We ran PET-MAD-S 1.6 (machine-learned potential) on tetragonal Ca₄AsSeSCl [I4̄m2, No. 119] (-0.5% [100] uniaxial strain) and found that its E_strained − E_unstrained is 0.193 meV per atom and its uniaxial normal stress (compression negative) is -0.520 GPa.